First-principles data

| compound | space group | system | theory | remark | result |
|---|---|---|---|---|---|
| ScInAl2N4 (010) surface | C2/m | 7.6 Å slab | HISS | - | IP 4.9 eV |
| Y2ScAu (100) surface | Imm2 | 7.1 Å slab | HSE06 | - | vacuum work function 3.2 eV |
| YC (yttrium monocarbide) | C2/m | (010) facet, 8.7 Å slab | PBEsol | - | density of states within about 0.2 eV of the Fermi energy 0.773 states/eV per atom |
| Hf4ZnInN2 | P-6m2 | Ni_Zn center, 1 out of 4 | HSE06 | - | energy of substitution 0.4 eV |
| Pd20Te7 | R-3 | - | rev-vdW-DF2+SOC | - | density of states within about 0.4 eV of the Fermi energy 0.458 states/eV per atom |
| GaAlBAs3 | Imm2 | (100) surface, 7.5 Å film | HISS | - | calculated VBM–CBM gap 1.1 eV |
| GaSe | P-6m2 | In substituting for Se (site 2 of 2), 1 in 16 | HSE06+D3(BJ) | doubtful: it includes the strain energy of another functional's geometry | energy of substitution 3.7 eV |
| AuAg6Zn2 | C2/m | (001) surface, 9.5 Å film | vdW-DF2 | - | calculated VBM–CBM gap 0.0 eV |
| V5Mo2 | C2/m | - | r²SCAN | - | a-axis lattice constant 9.116 Å; b-axis lattice constant 4.197 Å; unit-cell parameter c 5.130 Å; volumetric mass density 7.631 g/cm³; mean NN distance 2.563 Å; angle β between the conventional lattice vectors a and c 97.93 ° |
| In2Ga4As3Sb3 | P31m | Pb_In center, 1 out of 6 | r²SCAN+rVV10 | doubtful | cell spin magnetic moment 0.500 μ_B; largest local spin magnetic moment μ_spin 0.055 μ_B |
| stannite-type Cu2HgSiTe4 | - | Bi_Cu center, 1 out of 8 | r²SCAN | - | a-axis lattice constant 6.381 Å; unit-cell parameter c 11.58 Å; doped-site bond distance d_avg, averaged over the 4 nearest neighbours 3.039 Å; ΔV_atom/V_atom 5.176 % |
| Zr4AsN2S | P-6m2 | S_i^0 center, 32 atoms per supercell | HISS | - | density of states within about 0.4 eV of the Fermi energy 0.325 states/eV per atom |
| Mg3Y3PdAuCu | P3 | Au_i^0 center, 27 atoms per supercell | HSE06 | - | density of states within about 0.4 eV of the Fermi energy 0.591 states/eV per atom |
| Zr6NO2 (001) surface | Pnnm | 9.7 Å slab | HSE06 | doubtful: it includes the strain energy of another functional's geometry | specific surface energy 1.8 J m-2 |
| ScIn4GaN6 | Cm | V_In^0 center (site 1 of 4), 36 atoms per supercell | LDA | - | cell spin magnetic moment 3 μ_B; largest local spin magnetic moment μ_spin 0.818 μ_B |
| Ra2CaPtO6 | Fm-3m | V_Ca^0 center, 40-atom cell, chemical potentials of the pure elements | LDA | doubtful: it includes the strain energy of another functional's geometry | ΔEf 8.5 eV |